According to DD-PBE0 on HSE06 geometries, tin incorporated on the gallium sublattice complexed with an arsenic vacancy defect in zinc-blende GaAs (F-43m, #216) (charge +1, spin 1/2, about Cs symmetry, nucleus: Ga with 4 As at 2.45 to 2.47 Å, 4.15 Å from the atom with the most spin) (remark: this charge is never the stable one; the isotropic part lacks core polarization) has an isotropic ⁶⁹Ga hyperfine coupling a of 142 MHz and an axial ⁶⁹Ga hyperfine coupling b (A∥ = a + 2b) of 5.40 MHz.
According to HISS, an O vacancy with added H near the interface of amorphous ZrO2 on amorphous Al2O3 (5.4 Å into the amorphous ZrO2 from interface 1) (remark: one site in one model; a lower structure may be missing; the passivant doesn't stay bonded at the defect; includes a wider rearrangement of the stack; not checked against measurements) has a binding energy (positive if bound) relative to a free H atom (Fermi level at the VBM of amorphous ZrO2) of 5.95 eV and a binding energy (positive if bound) relative to a free H atom (Fermi level at mid-gap of amorphous ZrO2) of 3.03 eV.